Calculated properties

## Ba4Ta3O8N2 in #139
r²SCAN results
magnetic moment: 0.0 μ_B/atom